DFT results

formula & space group & functional & net moment [μB per atom] \\
\hline
hexagonal Li$_2$SiC$_3$N$_6$ & P6$_3$/mcm & r²SCAN & 0.00 \\
tetragonal CuLi$_2$BN$_2$ & P4$_2$/mnm & HSE06 & 0.00 \\
tetragonal K$_2$SbO$_5$P & P4/nmm & r²SCAN & 0.00 \\
hexagonal Na$_2$O$_2$ & P6/m & r2SCAN+rVV10 & 0.00 \\